Calculated properties

r²SCAN predicts that the Mn_Cu + O_i defect complex in CuAl2 (copper dialuminide) in I4/mcm (θ structure, 96-site cell, d = 3.12 Å, 2 host atoms neighbouring both, O with 4 Al neighbours) (remark: the functionals find different magnetic states) has a Mn site moment, m(Mn) of 2.81 Bohr magnetons and an O site moment, m(O) of 0.00 Bohr magnetons.